r2SCAN+rVV10 gives MnTiO3(0001) (R-3) on a CdTe(111)B (F-43m) substrate a work of separation of 0.766 J/m², a shortest distance across of 2.25 Å and an interface dipole of -0.0800 eV.

r2SCAN+rVV10 gives Au(111) (Fm-3m) on an Y2O3(110) (Ia-3) substrate (remark: this method failed a lab check: work of separation) a work of separation of 0.905 J/m².

r2SCAN+rVV10 gives Ni(111) in contact with X2 oxyorthosilicate-structured Y2SiO5(−111) (remark: this method failed a lab check: a work of adhesion's change between two substrates) a work of separation of 1.21 J/m², a work of adhesion (at most twice the metal's surface energy) of 1.21 J/m² and a contact angle of 121 degrees.

r2SCAN+rVV10 predicts that ZrS2(0001) (P-3m1) on a ScCl3(0001) (R-3) substrate has a work of separation of 0.235 J/m², a shortest distance across of 3.59 Å and an interface dipole of 0.0926 eV.

r2SCAN+rVV10 gives I41/amd TiO2(112) on P4/nmm Bi2OS2(001) a work of separation of 0.515 J/m², a shortest distance across of 2.40 Å and an interface dipole of 1.06 eV.

r2SCAN+rVV10 predicts that Zr(0001) (P6_3/mmc) on a Nb2AlC(0001) (P6_3/mmc) substrate, fit 2 has a work of separation of 4.74 J/m², a shortest distance across of 3.06 Å and a contact potential of -0.380 eV.

r2SCAN+rVV10 gives Pt(111) (Fm-3m) on an InN(0001)B (P6_3mc) substrate, fit 2 (remark: this method failed a lab check: work of separation) a work of separation of 2.71 J/m².

r2SCAN+rVV10 gives NaCl(100) (Fm-3m) on a CaZrO3(010) (Pnma) substrate a work of separation of 1.11 J/m², a shortest distance across of 2.34 Å and an interface dipole of -0.109 eV.